hydroxyl-covered monoclinic HfO2(001) with a bridging OH density of 7.6 × 10¹⁴ cm⁻², C atom (bonded to H and 2 C) of intact adsorbed hexafluoroacetylacetone (enol), adsorbate coverage of 0.95 per nm² | HSE06 ΔSCF on r2SCAN+rVV10 geometries (remark: its lab check passed, but had no case like this; at best metastable, as a reacted form is lower) | core-level C 1s binding energy (from the vacuum level of the adsorbate-free surface, calibrated to one measured line) 289.61 eV
α-cristobalite SiO2(101) surface with 4.9 single silanol groups per nm², C atom (in C5H15N2O3Sn; bonded to 3 H and O) of the adsorbed product of the step O-SnMe(NMe2)2* + O3 → O-Sn(NMe2)2(OOOMe)* (earlier: SnMe(NMe2)3 binds at O-H and loses NMe2 as HNMe2), adsorbate coverage of 0.61 per nm² | PBEsol ΔSCF on r2SCAN+rVV10 geometries (remark: its lab check passed, but had no case like this; the product may have lower forms) | core-level C 1s binding energy (from the vacuum level of the adsorbate-free surface, calibrated to one measured line) 291.85 eV